Pb4Sn2S4TeSe [Amm2], under biaxial strain of +1% in the (001) plane, other dimensions fixed by DFT (PBE) -> effective mass of electrons 0.42 m_0
cubic antimony trioxide, biaxial ε_∥ = -0.5%, (001) plane by r²SCAN+D4 -> effective mass of electrons 0.56 m_0
sodium copper niobium oxide NaCuNb2O6 [R3] by mBJ (remark: doubtful) -> effective mass of electrons 1.65 m_0
barium bismuth tantalum oxide Ba2BiTaO6 [I4/m], with the lattice vectors of Sr2BiTaO6 by DFT (PBE) -> effective mass of electrons 0.55 m_0
ordered Hf0.5Zr0.5O2 [Cmmm] by DFT (PBE) (remark: doubtful) -> effective mass of electrons 0.86 m_0
ordered Ga0.5Al0.5P [P3m1], at 1 GPa by DFT (PBE) -> effective mass of electrons 0.30 m_0
gadolinium gallium aluminum oxide GdGaAl2O6 [Cm] by r2SCAN meta-GGA -> effective mass of electrons 0.51 m_0
Pb3ZrTi2O9 [Pm], +1.5% shear strain between [100] and [010] by DFT (PBEsol) (remark: doubtful) -> effective mass of electrons 0.96 m_0
beryllium zinc sulfide BeZn3S4 [P3m1], under biaxial strain of +2% in the (11-20) plane, other dimensions fixed by DFT (PBEsol) -> effective mass of electrons 0.20 m_0
LiInTe2 (lithium indium telluride) [P-4m2] by WC -> effective mass of electrons 0.12 m_0
zinc blende aluminum phosphide [F-43m], biaxial ε_∥ = +1.6%, (001) plane by DFT-LDA -> effective mass of electrons 0.34 m_0
ScTaO4 (scandium tantalate) [P-4m2] by DFT (PBE) (remark: doubtful) -> effective mass of electrons 0.69 m_0
PbCdSSe [P6_3mc] by r2SCAN meta-GGA -> effective mass of electrons 0.31 m_0
PtPdSe2S2 [P2_1/c], biaxial ε_∥ = +1.6%, (001) plane by DFT (PBEsol) (remark: doubtful: the k-points may have missed a band edge, or a crossing of bands) -> effective mass of electrons 0.76 m_0
Zn6SSe3Te2 [P3m1], at 4.5 GPa by optB88-vdW -> effective mass of electrons 0.11 m_0
SiO2 [Pna21], -3% biaxial strain in the (001) plane by DFT (PBE) -> effective mass of electrons 0.54 m_0 [observed: SiO2 (amorphous): electron mass = 0.5 m_e (film, tunnelling effective mass, thermally grown thin oxide, Fowler-Nordheim tunnelling)]